When an O atom (bonded to 3 In and 1 Zn; 2.52 Å from the defect) at an O vacancy (charge +2; the missing O was bonded to 3 In; nearest metals In at 2.1 Å, In at 2.3 Å, In at 2.4 Å, In at 3.0 Å and In at 3.2 Å) in amorphous In-Ga-Zn oxide (In:Ga:Zn = 5:1:6) is calculated with HSE06 on r2SCAN geometries (remark: such values missed their lab check; a learned potential made the glass), the oxygen-17 quadrupolar coupling C_Q is -2.96 MHz.
When an O atom (bonded to 1 In and 2 Ga; 3.91 Å from the defect) at interstitial H (charge +1; as a hydroxyl; nearest metals Ga at 2.4 Å, Zn at 2.4 Å, Zn at 2.6 Å, In at 2.6 Å and In at 2.7 Å) in a-InGaZnO (In:Ga:Zn = 3:2:1) is calculated with r2SCAN (remark: such values missed their lab check; a learned potential made the glass), the oxygen-17 quadrupolar coupling C_Q is 4.51 MHz and the η_Q is 0.37.
When an O atom (bonded to 1 In, 1 Ga and 1 Zn; 3.13 Å from the defect) at an O vacancy (charge 0; the missing O was bonded to 1 In, 1 Ga and 2 Zn; nearest metals Ga at 1.6 Å, Zn at 1.7 Å, In at 2.1 Å, Zn at 2.6 Å and Ga at 3.3 Å) in a-InGaZnO (In:Ga:Zn = 1:1:4) is calculated with HSE06 on r2SCAN geometries (remark: such values missed their lab check; a learned potential made the glass), the oxygen-17 quadrupolar coupling C_Q is 4.07 MHz.
When an O atom (neighbours Ga at 1.84 Å (which has 4 O), Zn at 1.93 Å (4 O), In at 2.21 Å (6 O); 3.0 Å from the defect) at an O vacancy (charge +2; the missing O was bonded to 1 Ga and 3 Zn; nearest metals Zn at 2.0 Å, Zn at 2.0 Å, Ga at 2.2 Å, Zn at 2.8 Å and Ga at 3.0 Å) in amorphous In-Ga-Zn oxide (In:Ga:Zn = 1:3:6) is calculated with HSE06 on r2SCAN geometries (remark: such values missed their lab check; a learned potential made the glass; includes a lasting rearrangement of the glass; the sign means little, as η is near 1), the oxygen-17 quadrupolar coupling C_Q is -3.86 MHz and the η_Q is 0.95.
When an O atom (bonded to 3 In and 1 Zn at 1.90 to 2.21 Å) in In-Zn-O in the amorphous phase (In:Zn at. ratio 1:2) (sample 5, generated by quenching, no defect introduced) is calculated with HSE06 on r2SCAN geometries (remark: such values missed their lab check; a learned potential made the glass), the oxygen-17 quadrupolar coupling C_Q is -2.47 MHz.
We ran HSE06 on r2SCAN geometries on an O atom (bonded to 1 In and 2 Ga; 2.92 Å from the defect) at an O vacancy (charge 0; the missing O was bonded to 2 In and 2 Ga; nearest metals Ga at 1.6 Å, Ga at 1.7 Å, In at 2.6 Å, In at 2.8 Å and Ga at 3.4 Å) in amorphous In-Ga oxide (In:Ga = 2:1) (remark: such values missed their lab check; a learned potential made the glass; includes a lasting rearrangement of the glass; the sign means little, as η is near 1) and found that its oxygen-17 quadrupolar coupling C_Q is 2.43 MHz.
We ran HSE06 on r2SCAN geometries on an O atom (bonded to 3 Zn at 1.91 to 1.95 Å) in In-Zn-O in the amorphous phase (In:Zn at. ratio 1:1) (sample 5, generated by quenching, no defect introduced) (remark: such values missed their lab check; a learned potential made the glass) and found that its oxygen-17 quadrupolar coupling C_Q is -4.01 MHz.
When an O atom (bonded to 1 In, 2 Ga and 1 Zn at 1.88 to 2.30 Å) in a-InGaZnO (In:Ga:Zn = 1:2:1) (sample 6, generated by quenching, no defect introduced) is calculated with HSE06 on r2SCAN geometries (remark: such values missed their lab check; a learned potential made the glass), the oxygen-17 quadrupolar coupling C_Q is -3.16 MHz.
When an O atom (bonded to 3 Ga; 3.60 Å from the defect) at an O vacancy (charge +2; the missing O was bonded to 2 In and 2 Ga; nearest metals Ga at 2.0 Å, Ga at 2.1 Å, In at 2.4 Å, In at 2.5 Å and Ga at 3.2 Å) in In-Ga-O in the amorphous phase (In:Ga at. ratio 1:1) is calculated with r2SCAN (remark: such values missed their lab check; a learned potential made the glass), the oxygen-17 quadrupolar coupling C_Q is 6.01 MHz and the η_Q is 0.18.
We ran HSE06 on r2SCAN geometries on an O atom (bonded to 2 Ga and 2 Zn at 1.91 to 2.05 Å) in a-InGaZnO (In:Ga:Zn = 1:1:2) (sample 7, generated by quenching, no defect introduced) (remark: such values missed their lab check; a learned potential made the glass) and found that its oxygen-17 quadrupolar coupling C_Q is -1.20 MHz.
When an O atom (bonded to 2 Ga and 1 Zn at 1.81 to 2.27 Å) in Ga-Zn-O in the amorphous phase (Ga:Zn at. ratio 5:1) (sample 7, generated by quenching, no defect introduced) is calculated with r2SCAN (remark: such values missed their lab check; a learned potential made the glass; the sign means little, as η is near 1), the oxygen-17 quadrupolar coupling C_Q is -4.65 MHz and the η_Q is 0.92.
We ran HSE06 on r2SCAN geometries on an O atom (bonded to 3 In and 1 Zn; 3.40 Å from the defect) at an O vacancy holding one H (charge -1; as H on metal; the missing O was bonded to 2 In and 1 Ga; nearest metals In at 1.8 Å, In at 1.8 Å, Ga at 2.1 Å, In at 3.1 Å and Ga at 3.2 Å) in a-InGaZnO (In:Ga:Zn = 4:2:3) (remark: such values missed their lab check; a learned potential made the glass; it may ionize in a larger cell; metals trap two of the electrons, and in HSE06 such forms are almost never as stable as charge +1) and found that its oxygen-17 quadrupolar coupling C_Q is 2.83 MHz.
We ran LAK on r2SCAN geometries on an O atom (bonded to 1 In and 3 Zn; to 2 In and 2 Zn without the defect; 3.09 Å from the defect) at an O vacancy (charge 0; the missing O was bonded to 1 Ga and 3 Zn; nearest metals Ga at 1.6 Å, Zn at 1.7 Å, Zn at 1.9 Å, Zn at 2.4 Å and Zn at 3.4 Å) in a-InGaZnO (In:Ga:Zn = 2:1:3) (remark: such values missed their lab check; a learned potential made the glass) and found that its oxygen-17 quadrupolar coupling C_Q is 2.06 MHz.
When an O atom (bonded to 3 In; 2.35 Å from the defect) at interstitial H (charge +1; as a hydroxyl; nearest metals In at 2.7 Å, In at 2.7 Å, In at 2.7 Å, In at 3.2 Å and In at 3.8 Å) in amorphous In2O3 is calculated with HSE06 on r2SCAN geometries (remark: such values missed their lab check; a learned potential made the glass; the structure isn't a minimum in HSE06), the oxygen-17 quadrupolar coupling C_Q is 5.65 MHz.
When an O atom (bonded to 3 Ga at 1.88 to 1.99 Å) in Ga-Zn-O in the amorphous phase (Ga:Zn at. ratio 2:1) (sample 6, generated by quenching, no defect introduced) is calculated with HSE06 on r2SCAN geometries (remark: such values missed their lab check; a learned potential made the glass), the oxygen-17 quadrupolar coupling C_Q is 5.00 MHz.
We ran HSE06 on r2SCAN geometries on an O atom (bonded to 3 Ga; 3.51 Å from the defect) at an O vacancy holding one H (charge -1; as H on metal; the missing O was bonded to 3 Ga; nearest metals Ga at 1.4 Å, Ga at 1.5 Å, Ga at 2.6 Å, Ga at 2.8 Å and Ga at 3.4 Å) in amorphous Ga2O3 (a-Ga2O3) (remark: such values missed their lab check; a learned potential made the glass; the structure isn't a minimum in HSE06; metals trap two of the electrons) and found that its oxygen-17 quadrupolar coupling C_Q is 6.01 MHz.
We ran HSE06 on r2SCAN geometries on an O atom (bonded to 2 In and 2 Zn at 1.95 to 2.44 Å) in amorphous In-Zn oxide (In:Zn = 1:5) (defect-free, quenched sample 6) (remark: such values missed their lab check; a learned potential made the glass) and found that its oxygen-17 quadrupolar coupling C_Q is -2.16 MHz.
We ran r2SCAN on an O atom (bonded to 2 In and 2 Ga at 1.92 to 2.28 Å) in amorphous In-Ga-Zn oxide (In:Ga:Zn = 1:4:1) (defect-free, quenched sample 8) (remark: such values missed their lab check; a learned potential made the glass) and found that its oxygen-17 quadrupolar coupling C_Q is -1.55 MHz and its η_Q is 0.17.
We ran r2SCAN on an O atom (bonded to 3 In and 1 Zn; 3.74 Å from the defect) at an O vacancy holding two H (charge 0; as two H on metals; the missing O was bonded to 2 In and 1 Ga; nearest metals In at 1.8 Å, In at 2.1 Å, Ga at 2.9 Å, In at 3.2 Å and In at 3.5 Å) in a-InGaZnO (In:Ga:Zn = 10:1:1) (remark: such values missed their lab check; a learned potential made the glass) and found that its oxygen-17 quadrupolar coupling C_Q is 2.40 MHz and its η_Q is 0.31.
We ran r2SCAN on an O atom (bonded to 1 In, 1 Ga and 1 Zn at 1.84 to 2.08 Å) in a-InGaZnO (In:Ga:Zn = 2:3:1) (sample 4, generated by quenching, no defect introduced) (remark: such values missed their lab check; a learned potential made the glass) and found that its oxygen-17 quadrupolar coupling C_Q is 3.77 MHz and its η_Q is 0.42.
We ran HSE06 on r2SCAN geometries on an O atom (bonded to 2 In and 2 Zn; 3.57 Å from the defect) at interstitial H (charge -1; as a hydroxyl; nearest metals Ga at 2.4 Å, Zn at 2.5 Å, In at 2.6 Å, In at 2.8 Å and In at 2.9 Å) in a-InGaZnO (In:Ga:Zn = 3:1:1) (remark: such values missed their lab check; a learned potential made the glass; it may ionize in a larger cell; metals trap two of the electrons, and in HSE06 such forms are almost never as stable as charge +1; includes a lasting rearrangement of the glass) and found that its oxygen-17 quadrupolar coupling C_Q is -1.77 MHz.
When an O atom (bonded to 1 Ga and 3 Zn; 3.34 Å from the defect) at interstitial H (charge -1; as a hydroxyl; nearest metals Zn at 2.2 Å, Zn at 2.4 Å, Zn at 2.4 Å, Zn at 2.5 Å and Zn at 2.6 Å) in Ga-Zn-O in the amorphous phase (Ga:Zn at. ratio 1:2) is calculated with HSE06 on r2SCAN geometries (remark: such values missed their lab check; a learned potential made the glass; metals trap two of the electrons, and in HSE06 such forms are almost never as stable as charge +1; includes a lasting rearrangement of the glass), the oxygen-17 quadrupolar coupling C_Q is -2.64 MHz.
When an O atom (bonded to 1 Ga and 2 Zn; 3.21 Å from the defect) at interstitial H (charge -1; as a hydroxyl; nearest metals Zn at 2.6 Å, Ga at 2.6 Å, Zn at 2.7 Å, Zn at 2.8 Å and Ga at 2.9 Å) in Ga-Zn-O in the amorphous phase (Ga:Zn at. ratio 1:1) is calculated with HSE06 on r2SCAN geometries (remark: such values missed their lab check; a learned potential made the glass; metals trap two of the electrons; the sign means little, as η is near 1), the oxygen-17 quadrupolar coupling C_Q is -3.93 MHz.
When an O atom (bonded to 4 In; 3.91 Å from the defect) at interstitial H (charge +1; as a hydroxyl; nearest metals In at 2.6 Å, In at 2.7 Å, In at 2.8 Å, In at 2.9 Å and In at 3.0 Å) in In-Zn-O in the amorphous phase (In:Zn at. ratio 2:1) is calculated with r2SCAN (remark: such values missed their lab check; a learned potential made the glass), the oxygen-17 quadrupolar coupling C_Q is 1.88 MHz and the η_Q is 0.69.
We ran HSE06 on r2SCAN geometries on an O atom (bonded to 4 Zn; 3.72 Å from the defect) at an O vacancy (charge +2; the missing O was bonded to 1 Ga and 3 Zn; nearest metals Zn at 1.8 Å, Zn at 2.1 Å, Zn at 2.3 Å, Ga at 2.5 Å and Zn at 3.2 Å) in amorphous Ga-Zn oxide (Ga:Zn = 1:5) (remark: such values missed their lab check; a learned potential made the glass) and found that its oxygen-17 quadrupolar coupling C_Q is 2.16 MHz.
We ran r2SCAN on an O atom (bonded to 2 In and 2 Zn; 2.98 Å from the defect) at interstitial H (charge +1; as a hydroxyl; nearest metals Zn at 2.3 Å, Zn at 2.4 Å, In at 2.6 Å, In at 2.8 Å and In at 2.9 Å) in amorphous In-Zn oxide (In:Zn = 1:3) (remark: such values missed their lab check; a learned potential made the glass) and found that its oxygen-17 quadrupolar coupling C_Q is -2.35 MHz and its η_Q is 0.88.
We ran HSE06 on r2SCAN geometries on an O atom (bonded to 3 Ga at 1.78 to 2.03 Å) in In-Ga-O in the amorphous phase (In:Ga at. ratio 1:2) (sample 8, generated by quenching, no defect introduced) (remark: such values missed their lab check; a learned potential made the glass) and found that its oxygen-17 quadrupolar coupling C_Q is 5.47 MHz.
We ran LAK on r2SCAN geometries on an O atom (bonded to 2 In and 1 Ga; 3.01 Å from the defect) at interstitial H (charge -1; as H on metal; nearest metals Zn at 1.8 Å, In at 2.0 Å, Zn at 2.0 Å, Ga at 3.1 Å and Zn at 3.6 Å) in a-InGaZnO (In:Ga:Zn = 1:3:2) (remark: such values missed their lab check; a learned potential made the glass; usually not the lowest form at this charge; includes a lasting rearrangement of the glass) and found that its oxygen-17 quadrupolar coupling C_Q is 4.59 MHz.
When an O atom (bonded to 2 In and 1 Ga; 3.11 Å from the defect) (the lower in coupling of 2 such) at an O vacancy (charge +2; the missing O was bonded to 3 In; nearest metals In at 2.3 Å, In at 2.5 Å, In at 2.8 Å, In at 3.0 Å and In at 3.1 Å) in a-InGaZnO (In:Ga:Zn = 4:1:1) is calculated with LAK on r2SCAN geometries (remark: such values missed their lab check; a learned potential made the glass), the oxygen-17 quadrupolar coupling C_Q is 4.53 MHz.